Q: What does hybrid DFT (HSE06) give for RbH2SBr (Pmma)?
A: The theoretical Eg^dir is 5.33 eV and the theoretical energy gap including spin-orbit interaction is 5.26 eV.

Task: estimate the r2SCAN+rVV10 result for K3DyAs2S8 (C2/c) (remark: 4f levels left out).
Answer: theoretical Eg^dir 2.12 eV

Task: estimate the r2SCAN+rVV10 result for Li4Pa3Se8 (R-3m).
Answer: theoretical Eg^dir 0.65 eV and theoretical energy gap including spin-orbit interaction 0.47 eV

Task: estimate the hybrid DFT (HSE06) result for CsGa(SeO3)2 (C2/m).
Answer: theoretical Eg^dir 5.79 eV and theoretical energy gap including spin-orbit interaction 5.79 eV